First-principles data

Within r²SCAN+D3(BJ), V2Sn2S5Se3 (Pm, no. 6) is found to have a density of states within about 0.4 eV of the Fermi level of 0.441 states/eV per atom, a spin polarisation near the Fermi level of 61.33 % and a largest spin moment on one atom of 1.255 μB.
U2RhCd8 (P4/mmm, no. 123) was studied in PBEsol+SOC, where its density of states within about 0.4 eV of the Fermi level equals 1.070 states/eV per atom.
Ag12NiIn3 (P4/mmm, no. 123) was studied in DFT-r2SCAN, where its density of states within about 0.4 eV of the Fermi level equals 0.343 states/eV per atom.
Ti3TaNb2GeSi2 (Ima2, no. 46) was studied in v2-sregTM, where its density of states within about 0.4 eV of the Fermi level equals 0.764 states/eV per atom.
Within r²SCAN+rVV10, W4Cr9 (R-3m, no. 166) (-2.4% biaxial strain in the (0001) plane, other dimensions held) is found to have a density of states within about 0.4 eV of the Fermi level of 0.981 states/eV per atom, an energy relative to the unstrained cell of 34.14 meV/atom and a mean in-plane stress, positive in tension of -18.83 GPa.
MnNi2Ga3 (P4/mmm, no. 123) was studied in DFT-r2SCAN (remark: not the ground state), where its density of states within about 0.4 eV of the Fermi level equals 0.447 states/eV per atom, its shear modulus (Hill average) equals 48.61 GPa, its Young's modulus (Hill average) equals 130.2 GPa, its elastic constant C11 equals 166.7 GPa, its elastic constant C12 equals 108.3 GPa and its elastic constant C13 equals 126.2 GPa.
FeCo4Ni8 (C2/m) (at 8 GPa) was studied in DFT-PBEsol, where its density of states within about 0.4 eV of the Fermi level equals 1.115 states/eV per atom, its spin polarisation near the Fermi level equals -59.06 % and its largest spin moment on one atom equals 2.589 μB.
Within MS2, ThRhAs (P-43m, no. 215) is found to have a density of states within about 0.4 eV of the Fermi level of 0.883 states/eV per atom and an energy relative to the F-43m order of 562.9 meV/atom.
Within r²SCAN+D3(BJ), Ag8CuSn3 (P3m1, no. 156) (at 2 GPa) (remark: doubtful) is found to have a density of states within about 0.4 eV of the Fermi level of 0.336 states/eV per atom.
Within DFT-r2SCAN, TiRuO4 (C2/m, no. 12) is found to have a density of states within about 0.4 eV of the Fermi level of 0.249 states/eV per atom, a spin polarisation near the Fermi level of -92.41 % and a largest spin moment on one atom of 1.421 μB.
Within mBEEF, Ti4CoNi3Si4 (Pm, no. 6) (-3% uniaxial strain along [010]) is found to have a density of states within about 0.4 eV of the Fermi level of 0.568 states/eV per atom.
Within rev-vdW-DF2, ZrMo2SnS8 (P2/m, no. 10) (at 4 GPa) is found to have a density of states within about 0.4 eV of the Fermi level of 0.328 states/eV per atom.
Within DFT-r2SCAN, Pb5Ge6C (Pm, no. 6) (on the lattice of Sn5Ge6C) is found to have a density of states within about 0.4 eV of the Fermi level of 0.333 states/eV per atom.
Within LDA (VWN), ScCu2Zn (Fm-3m, no. 225) is found to have a density of states within about 0.4 eV of the Fermi level of 0.561 states/eV per atom.
NbPt3S4Se4 (P3m1, no. 156) (at 1 GPa) was studied in r²SCAN+D3(BJ), where its density of states within about 0.4 eV of the Fermi level equals 0.263 states/eV per atom.
Within PBEsol+SOC, PuB12 (Fm-3m, no. 225) is found to have a density of states within about 0.4 eV of the Fermi level of 0.264 states/eV per atom, a largest spin moment on one atom of 3.758 μB and a largest orbital moment on one atom, in size of 1.494 μB.
Ca3Ni7SiGe (R3m) was studied in r²SCAN+rVV10, where its density of states within about 0.4 eV of the Fermi level equals 0.543 states/eV per atom.
InYSe2 (Cmme, no. 67) (on the lattice of InYS2) was studied in DFT-PBEsol, where its density of states within about 0.4 eV of the Fermi level equals 0.274 states/eV per atom.
Cr3Mg4Al4 (Cm, no. 8) was studied in DFT-PBEsol, where its density of states within about 0.4 eV of the Fermi level equals 0.533 states/eV per atom, its spin polarisation near the Fermi level equals -22.70 % and its largest spin moment on one atom equals 3.342 μB.
Within DFT-r2SCAN, Sn4Zn2S3Se3 (C2/m) (at 3 GPa) is found to have a density of states within about 0.4 eV of the Fermi level of 0.114 states/eV per atom.
MnCo2Ni9 (P4/mmm, no. 123) was studied in DFT-HSE06, where its density of states within about 0.4 eV of the Fermi level equals 0.289 states/eV per atom, its spin polarisation near the Fermi level equals -34.35 % and its largest spin moment on one atom equals 3.936 μB.
In3B3PSb5 (Pmm2) was studied in DFT-PBEsol, where its density of states within about 0.4 eV of the Fermi level equals 0.342 states/eV per atom.
Hf4NiPd7Pb4 (P-43m, no. 215) was studied in MGGAC, where its density of states within about 0.4 eV of the Fermi level equals 0.394 states/eV per atom.
Within DFT-PBEsol, IrIn2 (Fddd, no. 70) (-2.25% uniaxial strain along [100]) is found to have a density of states within about 0.4 eV of the Fermi level of 0.516 states/eV per atom, an energy relative to the unstrained cell of 4.582 meV/atom and a uniaxial stress, positive in tension of -3.261 GPa.
Within DFT-r2SCAN, W2MoCrN4 (P-6m2, no. 187) is found to have a density of states within about 0.4 eV of the Fermi level of 0.531 states/eV per atom.
Within DFT-PBEsol, Fe3Co2Pt6Ni (Amm2, no. 38) (at 3 GPa) is found to have a density of states within about 0.4 eV of the Fermi level of 1.018 states/eV per atom, a spin polarisation near the Fermi level of -39.26 % and a largest spin moment on one atom of 2.928 μB.
Ta7Cu6 (R-3m, no. 166) was studied in optB88-vdW, where its density of states within about 0.4 eV of the Fermi level equals 0.778 states/eV per atom.
Ru5Pd2Si2Ge2 (P3m1, no. 156) (on the lattice of Ru5Ni2Si2Ge2) was studied in DFT-PBEsol, where its density of states within about 0.4 eV of the Fermi level equals 0.640 states/eV per atom.
Sc5HfN5 (C2/m, no. 12) (at 3 GPa) was studied in r²SCAN+SOC, where its density of states within about 0.4 eV of the Fermi level equals 0.274 states/eV per atom.
Within DFT-r2SCAN, CrGaBr2F (P4/mmm) (no spin) is found to have a density of states within about 0.4 eV of the Fermi level of 0.986 states/eV per atom.
Hf2ZrVO8 (P-42m) was studied in PBEsol+SOC, where its density of states within about 0.4 eV of the Fermi level equals 0.221 states/eV per atom, its largest spin moment on one atom equals 0.934 μB and its largest orbital moment on one atom, in size equals 0.027 μB.
Ti10B5CSi4 (Pm, no. 6) was studied in DFT-PBEsol, where its density of states within about 0.4 eV of the Fermi level equals 0.489 states/eV per atom.